The neutral titanium vacancy (VTi) (site 3 of 3) in Ti$_{3}$TaSi$_{4}$ (No. 47) (calculated in a cell of 32 atoms) was studied in DFT (PBEsol), where its electronic density of states near the Fermi level (within about 0.4 eV) equals 0.591 states/eV per atom.

An aluminum atom occupying a carbon lattice site (AlC) in CSi$_{7}$ (No. 160) (1 out of 4) was studied in DFT (PBE), where its electronic density of states near the Fermi level (within about 0.4 eV) equals 0.178 states/eV per atom.

The neutral silicon vacancy (VSi) (site 2 of 3) in TaSi$_{3}$C$_{4}$ (No. 156) (calculated in a cell of 32 atoms) was studied in GFN1-xTB (tight binding), where its electronic density of states near the Fermi level (within about 0.4 eV) equals 0.402 states/eV per atom.

Within DFT (PBEsol), a tin atom occupying a tungsten lattice site (SnW) (site 1 of 2) in W$_{2}$MoN$_{3}$ (No. 159) (1 out of 12) is found to have an electronic density of states near the Fermi level (within about 0.4 eV) of 0.456 states/eV per atom.

A tantalum atom occupying a niobium lattice site (TaNb) in WNbS$_{4}$ (No. 187) (1 out of 4) was studied in GFN1-xTB (tight binding), where its electronic density of states near the Fermi level (within about 0.4 eV) equals 0.462 states/eV per atom.

PtNiAl2 (I4/mmm) was studied in r2SCAN+SOC, where its electronic density of states near the Fermi level (within about 0.4 eV) equals 0.402 states/eV per atom.

A neutral H interstitial in Cu (Fm-3m) (27-atom cell) was studied in DFT (PBEsol), where its electronic density of states near the Fermi level (within about 0.4 eV) equals 0.285 states/eV per atom.

Within DFT (PBE), the neutral yttrium vacancy (VY) in Ni$_{2}$YB$_{2}$C (No. 139) (calculated in a cell of 30 atoms) (remark: doubtful: the average over energy may be far from the value at the Fermi level itself, and can even change the other way) is found to have an electronic density of states near the Fermi level (within about 0.4 eV) of 0.328 states/eV per atom.

Within DFT (PBEsol), Zr3WCoRuSi3 (Pm) is found to have an electronic density of states near the Fermi level (within about 0.4 eV) of 0.487 states/eV per atom and an E$_{mix}$ (ref. Zr$_{3}$WRu$_{2}$Si$_{3}$ and Zr$_{3}$WCo$_{2}$Si$_{3}$, both Amm2) of -0.023 meV atom⁻¹.

ordered Sn$_{0.5}$Ge$_{0.5}$P$_{0.5}$As$_{0.5}$ (No. 8) was studied in DFT (PBEsol), where its electronic density of states near the Fermi level (within about 0.4 eV) equals 0.282 states/eV per atom.

The neutral tungsten vacancy (VW) in WTiSi$_{4}$ (No. 22) (calculated in a cell of 36 atoms) was studied in LAK, where its electronic density of states near the Fermi level (within about 0.4 eV) equals 0.302 states/eV per atom.

A germanium atom occupying an arsenic lattice site (GeAs) in In$_{3}$AsSb$_{2}$ (No. 156) (1 out of 4) was studied in DFT (PBEsol), where its electronic density of states near the Fermi level (within about 0.4 eV) equals 0.164 states/eV per atom.

Within PW91, a neutral O interstitial in Al4Hf2C5 (R-3m) (33-atom cell) is found to have an electronic density of states near the Fermi level (within about 0.4 eV) of 0.141 states/eV per atom.

A palladium atom occupying a nickel lattice site (PdNi) in NiTiSi$_{2}$ (No. 123) (1 out of 8) was studied in DFT-LDA, where its electronic density of states near the Fermi level (within about 0.4 eV) equals 0.526 states/eV per atom.

Within rev-vdW-DF2, an arsenic atom occupying a sulfur lattice site (AsS) (site 3 of 3) in ordered Hf$_{0.5}$Zr$_{0.5}$S$_{1.5}$Te$_{0.5}$ (No. 156) (dopant: As, 3.7%) is found to have an electronic density of states near the Fermi level (within about 0.4 eV) of 0.168 states/eV per atom.

Within DFT (PBEsol), ZnRu$_{2}$Si (No. 123) is found to have an electronic density of states near the Fermi level (within about 0.4 eV) of 0.760 states/eV per atom.

CoNi2Si6 (Immm) was studied in TPSS, where its electronic density of states near the Fermi level (within about 0.4 eV) equals 0.167 states/eV per atom.

Within r2SCAN meta-GGA, LiLaVO4 (P4/nmm) (remark: doubtful) is found to have an electronic density of states near the Fermi level (within about 0.4 eV) of 0.270 states/eV per atom and a spin polarisation near the Fermi level of 99.74 %.

Within DFT-LDA, Au substituting for Ru in hcp Ru (P63/mmc) (2.78% Au) is found to have an electronic density of states near the Fermi level (within about 0.4 eV) of 0.795 states/eV per atom.

Within WC, Bi$_{2}$AgHf$_{6}$ (No. 189) is found to have an electronic density of states near the Fermi level (within about 0.4 eV) of 0.672 states/eV per atom.

Within DFT (PBEsol), Al substituting for Zn (site 2 of 3) in Zn5Ga (P-6m2) (20% Al) is found to have an electronic density of states near the Fermi level (within about 0.4 eV) of 0.307 states/eV per atom.

Within DFT (PBE), Ge3Si3C2 (P3m1) is found to have an electronic density of states near the Fermi level (within about 0.4 eV) of 0.147 states/eV per atom.

Within PW91, an indium atom occupying a silicon lattice site (InSi) (next to 4 Co, 2 Pt and 2 Si) in PtCoSi$_{2}$ (No. 26) (dopant: In, 25%) is found to have an electronic density of states near the Fermi level (within about 0.4 eV) of 0.491 states/eV per atom.

A phosphorus atom occupying a carbon lattice site (PC) in Zr$_{2}$HfCN$_{2}$ (No. 156) (dopant: P, 11.1%) was studied in DFT (PBEsol), where its electronic density of states near the Fermi level (within about 0.4 eV) equals 0.292 states/eV per atom.

Within LAK, Sn$_{3}$AlLi$_{4}$Sr$_{4}$ (No. 156) is found to have an electronic density of states near the Fermi level (within about 0.4 eV) of 0.243 states/eV per atom.

Within DFT (PBEsol), RuFeBi$_{2}$O$_{6}$ (No. 146) is found to have an electronic density of states near the Fermi level (within about 0.4 eV) of 0.694 states/eV per atom, a spin polarisation near the Fermi level of -3.71 % and a largest single-site spin moment (m$_{max}$) of 3.598 Bohr magnetons.

SnAgSc (No. 189) was studied in DFT (PBEsol), where its electronic density of states near the Fermi level (within about 0.4 eV) equals 0.300 states/eV per atom.

A bismuth atom occupying a germanium lattice site (BiGe) in GeSi$_{4}$C (No. 156) (1 out of 4) was studied in r2SCAN meta-GGA, where its electronic density of states near the Fermi level (within about 0.4 eV) equals 0.158 states/eV per atom.

Within r2SCAN meta-GGA, neutral antisite tin on the calcium sublattice (SnCa) in SnLaCa (No. 194) (calculated in a cell of 36 atoms) is found to have an electronic density of states near the Fermi level (within about 0.4 eV) of 0.611 states/eV per atom.

Within r2SCAN+rVV10, the neutral sodium vacancy (VNa) in FeNaAs (No. 129) (calculated in a cell of 24 atoms) is found to have an electronic density of states near the Fermi level (within about 0.4 eV) of 0.592 states/eV per atom.

A chlorine atom occupying a sulfur lattice site (ClS) (5-fold site) in TaScLiS$_{4}$ (No. 10) (dopant: Cl, 6.25%) was studied in DFT (PBEsol), where its electronic density of states near the Fermi level (within about 0.4 eV) equals 0.251 states/eV per atom.

Within DFT (PBEsol), an antimony atom occupying a molybdenum lattice site (SbMo) in MoC (No. 194) (1 out of 18) is found to have an electronic density of states near the Fermi level (within about 0.4 eV) of 0.338 states/eV per atom.